Computed values

[DFT-PBE] In3SnY4 (Im-3m): calculated density = 6.32 g/cm³, E_hull (compound itself excluded from the hull) = 69 meV atom⁻¹, cohesive energy (E_coh) = 3.88 eV atom⁻¹, density of states at the Fermi level = 0.59 per eV per atom
[r2SCAN+D4] Cl2Pt3S2 (Immm): calculated density = 8.39 g/cm³, E_hull (compound itself excluded from the hull) = 5 meV atom⁻¹
[DFT (r2SCAN)] Ge2Mn3Sb (Cmcm): calculated density = 6.68 g/cm³, E_hull (compound itself excluded from the hull) = 39 meV atom⁻¹, cohesive energy (E_coh) = 3.47 eV atom⁻¹, density of states at the Fermi level = 0.34 per eV per atom
[r2SCAN+U] La2NiO6Tc (P21/c): calculated density = 7.06 g/cm³, E_hull (compound itself excluded from the hull) = -24 meV atom⁻¹